DFT results

Formula, Space group, Case, Theory, Remark, Result, expt.
SrScSi4, I-4m2, "(100) surface, 4.2 Å film", DFT-PBEsol, doubtful, average DOS within approximately ±0.2 eV of the Fermi level 0.487 states/eV per atom, -
θ-Al2Cu(101) surface, "I4/mcm, #140", thickness t = 9.4 Å, DFT-PBEsol, -, average DOS within approximately ±0.2 eV of the Fermi level 0.385 states/eV per atom, -
HfN3Ti2(001) surface, "Immm, #71", thickness t = 4.6 Å, DFT-PBEsol, -, average DOS within approximately ±0.2 eV of the Fermi level 0.499 states/eV per atom, -
C2HfTa(11-20) surface, "R-3m, #166", thickness t = 6.3 Å, DFT-PBE, doubtful, average DOS within approximately ±0.2 eV of the Fermi level 0.424 states/eV per atom, -
C3Mo2W(11-20) surface, "P-6m2, #187", thickness t = 7.2 Å, DFT (LDA), doubtful, average DOS within approximately ±0.2 eV of the Fermi level 0.403 states/eV per atom, -
Cr3Se4, "C2/m, #12", -, DFT-PBEsol, -, average DOS within approximately ±0.2 eV of the Fermi level 0.406 states/eV per atom; spin polarization near the Fermi level 17.13 %; maximum site-projected spin moment 2.929 μ_B, "ordered moment 4 μB (for Cr, 4.2 K, Cr I site)"
SSeV, "P3m1, #156", -, DFT-PBEsol, -, average DOS within approximately ±0.2 eV of the Fermi level 0.780 states/eV per atom; mean Fermi speed 3.029 10⁵ m/s, -
C2LiMo, "R-3m, #166", -, r²SCAN+rVV10, -, average DOS within approximately ±0.2 eV of the Fermi level 0.333 states/eV per atom; mean Fermi speed 4.626 10⁵ m/s, -
L10 FeNi, "P4/mmm, #123", -, DFT-PBEsol, -, average DOS within approximately ±0.2 eV of the Fermi level 0.632 states/eV per atom; mean Fermi speed 4.613 10⁵ m/s; spin polarization near the Fermi level -33.15 %; maximum site-projected spin moment 2.565 μ_B, "Fe0.5Ni0.5 (alloy, Fm-3m): ordered moment 2.6 μB (for Fe, neutron diffraction and magnetometry)"
Ca2CdPd, -, "(010) slab, ≈8-Å-thick layer with the outermost Ca substituted by Ba, indices in the ordered crystal's lattice basis", DFT-PBE, doubtful, average DOS within approximately ±0.2 eV of the Fermi level 0.733 states/eV per atom, -
Al9Ir2(001) surface, "P2_1/c, #14", thickness t = 4.4 Å, RPBE, -, average DOS within approximately ±0.2 eV of the Fermi level 0.498 states/eV per atom, -
ReFe3, P63/mmc, "(0001) surface, 8.0 Å film", DFT-r2SCAN, doubtful, average DOS within approximately ±0.2 eV of the Fermi level 1.387 states/eV per atom, -
WCrSi4, C2/m, "(100) surface, 11.5 Å film", DFT-r2SCAN, doubtful, average DOS within approximately ±0.2 eV of the Fermi level 0.395 states/eV per atom, -
Cu3Au-type TiZn3(111) surface, -, thickness t = 8.9 Å, DFT-PBEsol, -, average DOS within approximately ±0.2 eV of the Fermi level 0.855 states/eV per atom, -
C49 HfSi2, Cmcm, "(001) surface, 3.6 Å film", vdW-DF, doubtful, average DOS within approximately ±0.2 eV of the Fermi level 0.633 states/eV per atom, -
MnP-type PdSi, Pnma, -, PW91, -, average DOS within approximately ±0.2 eV of the Fermi level 0.288 states/eV per atom, -
TiSi, Cmmm, "(010) surface, 8.2 Å film", DFT-PBEsol, -, average DOS within approximately ±0.2 eV of the Fermi level 0.858 states/eV per atom, -
AuCuSn2, "P-6m2, #187", -, DFT-PBEsol, -, average DOS within approximately ±0.2 eV of the Fermi level 0.339 states/eV per atom; arithmetic mean of the Voigt and Reuss shear moduli 30.26 GPa; VRH Young's modulus 81.82 GPa; elastic constant C11 121.5 GPa; elastic constant C12 88.54 GPa; elastic constant C13 60.13 GPa, -
MgPb(100) surface, "Pmma, #51", thickness t = 16.0 Å, PBE+D3(BJ), "doubtful: the cells may differ in a second way, such as a distortion that only some of them made, so their differences needn't come from the stated change", average DOS within approximately ±0.2 eV of the Fermi level 0.378 states/eV per atom, -
Heusler FeRu2Si, -, -, DFT-PBE, -, average DOS within approximately ±0.2 eV of the Fermi level 0.638 states/eV per atom; mean Fermi speed 3.369 10⁵ m/s; spin polarization near the Fermi level 58.63 %; maximum site-projected spin moment 2.996 μ_B, "ordered moment 3.7 μB (Heusler, L21/B2, for Fe, 4.2 K)"
HfSe2Te2Zr, "P2/m, #10", "two-dimensional crystal, 1-layer-thick film", PBE+D3(BJ), doubtful, average DOS within approximately ±0.2 eV of the Fermi level 0.194 states/eV per atom, -
CoFeReTi(110) surface, "P4mm, #99", thickness t = 8.3 Å, DFT-PBEsol, -, average DOS within approximately ±0.2 eV of the Fermi level 1.274 states/eV per atom; spin polarization near the Fermi level -15.39 %; maximum site-projected spin moment 1.331 μ_B, -
NaLiO4, P2/m, -, PBE+D3(BJ), -, average DOS within approximately ±0.2 eV of the Fermi level 0.910 states/eV per atom, -
FeHfSi(010) surface, "Pnma, #62", thickness t = 5.9 Å, DFT-PBE, doubtful, average DOS within approximately ±0.2 eV of the Fermi level 0.983 states/eV per atom, -
EuMnO2, "R-3m, #166", -, DFT-PBE, not the ground state; doubtful, average DOS within approximately ±0.2 eV of the Fermi level 0.903 states/eV per atom; spin polarization near the Fermi level 63.88 %, -
orthorhombic PtSi(100) surface, "Pnma, #62", thickness t = 5.7 Å, DFT-PBE, -, average DOS within approximately ±0.2 eV of the Fermi level 0.566 states/eV per atom, -
N5Nb2Ti3(001) surface, "Immm, #71", thickness t = 15.2 Å, DFT-PBE, -, average DOS within approximately ±0.2 eV of the Fermi level 0.478 states/eV per atom, -
B2 AlRu, "Pm-3m, #221", -, revPBE, -, average DOS within approximately ±0.2 eV of the Fermi level 0.801 states/eV per atom; mean Fermi speed 5.509 10⁵ m/s, -
ordered PdGe0.5Si0.5(100) surface, "Pmn2_1, #31", thickness t = 3.4 Å, DFT-PBEsol, doubtful, average DOS within approximately ±0.2 eV of the Fermi level 0.290 states/eV per atom, -
AlSb(100) surface, "Cmcm, #63", thickness t = 8.2 Å, DFT-r2SCAN, doubtful, average DOS within approximately ±0.2 eV of the Fermi level 0.315 states/eV per atom, -
AsLiMn(100) surface, "P4/nmm, #129", thickness t = 5.7 Å, DFT-PBEsol, not the ground state; doubtful, average DOS within approximately ±0.2 eV of the Fermi level 0.420 states/eV per atom; spin polarization near the Fermi level 13.26 %, -
PtSTe, "P3m1, #156", "two-dimensional crystal, 2 layers thick", DFT-PBE, doubtful, average DOS within approximately ±0.2 eV of the Fermi level 0.185 states/eV per atom, -